DFT results

gamma-In$_{2}$Se$_{3}$
functional: DFT-r2SCAN
volumetric mass density: 5.16 g/cm^3
energy relative to competing phases: -24 meV per atom
cohesive energy of the solid: 3.17 eV atom⁻¹
measured: In2Se3 (hexagonal): density 5.8 g/cm³ (298 K); In2Se3 (phase not stated): cohesive energy 3.05 eV per atom (heats of formation)

GaY$_{3}$O [Pnma]
functional: r²SCAN+rVV10
volumetric mass density: 5.62 g/cm^3
energy relative to competing phases: 48 meV per atom
cohesive energy of the solid: 5.37 eV atom⁻¹
DOS at the Fermi level: 0.63 per eV per atom

SmBr$_{3}$ [Cmcm]
functional: r²SCAN+rVV10
volumetric mass density: 5.56 g/cm^3
energy relative to competing phases: -235 meV per atom
measured: density 5.4 g/cm³ (rhombic)

L12 Ru$_{3}$Nb
functional: DFT-r2SCAN
volumetric mass density: 11.33 g/cm^3
cohesive energy of the solid: 6.48 eV atom⁻¹
DOS at the Fermi level: 1.029 per eV per atom

Zn$_{4}$Rh$_{2}$Pr [P4$_{2}$/mnm]
functional: DFT-r2SCAN
volumetric mass density: 8.58 g/cm^3
energy relative to competing phases: 4 meV per atom
DOS at the Fermi level: 0.39 per eV per atom

Ca3Ru2O7 [I4/mmm]
functional: DFT-r2SCAN
volumetric mass density: 4.91 g/cm^3
energy relative to competing phases: 95 meV per atom
cohesive energy of the solid: 5.40 eV atom⁻¹
DOS at the Fermi level: 0.16 per eV per atom

Ti$_{2}$ZrPb$_{3}$O$_{9}$ [Pmm2]
functional: DFT-r2SCAN
volumetric mass density: 7.76 g/cm^3
energy relative to competing phases: 22 meV per atom
cohesive energy of the solid: 5.84 eV atom⁻¹

Mo$_{5}$W$_{5}$V$_{2}$ [C2/m]
functional: DFT-r2SCAN
volumetric mass density: 13.55 g/cm^3
energy relative to competing phases: 12 meV per atom
cohesive energy of the solid: 6.51 eV atom⁻¹
DOS at the Fermi level: 0.44 per eV per atom

1H-AlCaSi
functional: DFT-r2SCAN
volumetric mass density: 2.36 g/cm^3
energy relative to competing phases: -3 meV per atom
cohesive energy of the solid: 3.89 eV atom⁻¹
DOS at the Fermi level: 0.32 per eV per atom

Fe$_{4}$GeAs$_{3}$ [Pm]
functional: DFT-r2SCAN
volumetric mass density: 7.76 g/cm^3
energy relative to competing phases: 57 meV per atom
cohesive energy of the solid: 3.94 eV atom⁻¹
DOS at the Fermi level: 0.49 per eV per atom

FeSc$_{3}$Si$_{3}$ [C2/m]
functional: DFT-r2SCAN
volumetric mass density: 3.86 g/cm^3
energy relative to competing phases: 2 meV per atom
cohesive energy of the solid: 5.16 eV atom⁻¹
DOS at the Fermi level: 0.46 per eV per atom

eulytine (Bi$_{4}$Si$_{3}$O$_{12}$)
functional: r²SCAN+rVV10
volumetric mass density: 6.87 g/cm^3
energy relative to competing phases: -18 meV per atom
cohesive energy of the solid: 5.32 eV atom⁻¹
measured: density 6.76 g/cm³ (eulytine, X-ray density from cell)

C$_{6}$H$_{8}$N$_{4}$ [Pna2$_{1}$]
functional: DFT-r2SCAN
volumetric mass density: 1.46 g/cm^3
energy relative to competing phases: 160 meV per atom
cohesive energy of the solid: 4.69 eV atom⁻¹

InMo$_{24}$Si$_{7}$ [Im-3]
functional: DFT-r2SCAN
volumetric mass density: 9.16 g/cm^3
energy relative to competing phases: 24 meV per atom
cohesive energy of the solid: 5.59 eV atom⁻¹
DOS at the Fermi level: 0.46 per eV per atom

antifluorite Mg$_{2}$Si, ISPIN = 1
functional: DFT-r2SCAN
volumetric mass density: 2.00 g/cm^3
cohesive energy of the solid: 2.90 eV atom⁻¹
measured: Mg2Si (fluorite, Fm-3m): density 1.95 g/cm³ (calculated from lattice constant)

Mn5Si3-type Y$_{5}$Si$_{3}$
functional: r²SCAN+rVV10
volumetric mass density: 4.47 g/cm^3
energy relative to competing phases: -54 meV per atom
cohesive energy of the solid: 5.33 eV atom⁻¹
DOS at the Fermi level: 0.51 per eV per atom
measured: density 4.56 g/cm³ (X-ray)

ε-Hf$_{3}$N$_{2}$
functional: DFT-r2SCAN
volumetric mass density: 13.50 g/cm^3
energy relative to competing phases: -19 meV per atom
cohesive energy of the solid: 7.34 eV atom⁻¹
DOS at the Fermi level: 0.25 per eV per atom

Cu$_{31}$Ba$_{16}$NaO$_{32}$ [C2/m]
functional: DFT-r2SCAN
volumetric mass density: 5.90 g/cm^3
energy relative to competing phases: 7 meV per atom
cohesive energy of the solid: 4.57 eV atom⁻¹

Ga$_{2}$Ta$_{4}$C [Pbam]
functional: DFT-r2SCAN
volumetric mass density: 13.21 g/cm^3
energy relative to competing phases: 120 meV per atom
cohesive energy of the solid: 6.83 eV atom⁻¹
DOS at the Fermi level: 0.37 per eV per atom

luzonite-type Ga$_{3}$InP$_{4}$
functional: r²SCAN+rVV10
volumetric mass density: 4.35 g/cm^3
energy relative to competing phases: 24 meV per atom
cohesive energy of the solid: 3.69 eV atom⁻¹

perovskite caesium cadmium fluoride
functional: DFT-r2SCAN
volumetric mass density: 5.60 g/cm^3
energy relative to competing phases: -16 meV per atom
cohesive energy of the solid: 3.61 eV atom⁻¹
measured: density 5.639 g/cm³ (perovskite (cubic), 298 K, X-ray)

Al$_{2}$Pt$_{2}$La [Cmme], ISPIN = 1
functional: DFT-r2SCAN
volumetric mass density: 9.94 g/cm^3
cohesive energy of the solid: 5.69 eV atom⁻¹
DOS at the Fermi level: 0.482 per eV per atom

AuSi$_{15}$C$_{16}$ [Cm]
functional: DFT-r2SCAN
volumetric mass density: 3.95 g/cm^3
energy relative to competing phases: 192 meV per atom
cohesive energy of the solid: 6.19 eV atom⁻¹

CuAlTeS [Cc]
functional: r²SCAN+rVV10
volumetric mass density: 4.68 g/cm^3
energy relative to competing phases: 43 meV per atom
cohesive energy of the solid: 4.01 eV atom⁻¹

SrO$_{2}$ [I4/mmm]
functional: r²SCAN+rVV10
volumetric mass density: 4.83 g/cm^3
energy relative to competing phases: -113 meV per atom
cohesive energy of the solid: 4.71 eV atom⁻¹
measured: density 4.78 g/cm³

Mg16Zr32CN16 [R3m], no spin
functional: DFT-r2SCAN
volumetric mass density: 5.10 g/cm^3
cohesive energy of the solid: 5.49 eV atom⁻¹
DOS at the Fermi level: 0.662 per eV per atom

Sc$_{2}$SiSe [R-3m]
functional: r²SCAN+rVV10
volumetric mass density: 4.00 g/cm^3
energy relative to competing phases: 61 meV per atom
cohesive energy of the solid: 5.32 eV atom⁻¹
DOS at the Fermi level: 0.17 per eV per atom

Y2CuS [Cmcm]
functional: DFT-r2SCAN
volumetric mass density: 5.27 g/cm^3
energy relative to competing phases: -15 meV per atom
cohesive energy of the solid: 5.05 eV atom⁻¹
DOS at the Fermi level: 0.48 per eV per atom

Ca3PdN [Pnma]
functional: DFT-r2SCAN
volumetric mass density: 3.69 g/cm^3
energy relative to competing phases: 46 meV per atom
cohesive energy of the solid: 3.79 eV atom⁻¹
DOS at the Fermi level: 0.47 per eV per atom

LaBa$_{4}$O$_{4}$N [I4]
functional: DFT-r2SCAN
volumetric mass density: 6.08 g/cm^3
cohesive energy of the solid: 5.31 eV atom⁻¹

AlZn$_{2}$CaSi [I4mm]
functional: DFT-r2SCAN
volumetric mass density: 4.05 g/cm^3
energy relative to competing phases: 41 meV per atom
cohesive energy of the solid: 2.99 eV atom⁻¹
DOS at the Fermi level: 0.19 per eV per atom

Ga$_{4}$Pd$_{6}$Sr [P-6m2]
functional: r²SCAN+rVV10
volumetric mass density: 9.21 g/cm^3
energy relative to competing phases: -4 meV per atom
cohesive energy of the solid: 4.45 eV atom⁻¹
DOS at the Fermi level: 0.37 per eV per atom